DFT results

* TiO2 in P3221, #154, -1.6% uniaxial strain parallel to [1-100]: r2SCAN mean electron effective mass 1.21 electron masses [experimental value: unstrained TiO2 (anatase, I41/amd): electron mass 1 m_e (single crystal)]
* Lu2S3 in R-3c, +2% uniaxial strain along [11-20]: rSCAN (remark: doubtful) mean electron effective mass 0.94 electron masses
* ZnSnO2 in P4mm: PBEsol+D3(BJ) mean electron effective mass 0.33 electron masses
* LiCuIn2Te4 in I-4, +2% biaxial strain in the (001) plane: PBEsol mean electron effective mass 0.08 electron masses
* MgZnGe2O6 in C2/c, #15: PBEsol mean electron effective mass 0.31 electron masses
* Zr5S9Se in P3m1, #156: PBE+D3(BJ) mean electron effective mass 0.57 electron masses
* Cs3ScCl6 in Fm-3m, #225, in the unit cell of Rb3ScCl6: r2SCAN (remark: doubtful) mean electron effective mass 1.78 electron masses
* YAl4BN6 in P3m1, #156: PBEsol mean electron effective mass 0.39 electron masses
* ilmenite-type MgGeO3, at p = 2.5 GPa: GLLB-SC mean electron effective mass 0.42 electron masses
* PbSnO2, two-dimensional (2D) nanosheet, +0.8% equibiaxial in-plane strain: WC mean electron effective mass 0.79 electron masses
* BaSrTi2O6 in Fm-3m, #225, -0.5% uniaxial strain parallel to [110]: PBE mean electron effective mass 0.59 electron masses
* In4AlN5 in R-3m, #166: PBEsol mean electron effective mass 0.11 electron masses
* TiSn2S6 in P-3m1, -2.4% biaxial strain in the (0001) plane: LDA (remark: doubtful: the gap is so narrow that the bands may be inverted) mean electron effective mass 0.70 electron masses
* zincblende GaN, (110) in-plane biaxial strain of +2%: rev-vdW-DF2 mean electron effective mass 0.12 electron masses [experimental value: unstrained GaN (zincblende, F-43m): electron mass 0.15 m_e (band edge)]
* CaZn2P2 in P-3m1, #164, (0001) in-plane biaxial strain of -2%: SCAN mean electron effective mass 0.34 electron masses
* In2AlPAs2 in Cm, at 2 GPa: MS2 mean electron effective mass 0.08 electron masses